According to M06-HF, tin lead oxide (SnPb5O8) (space group P-1) has a calculated E_gap of 9.82 eV.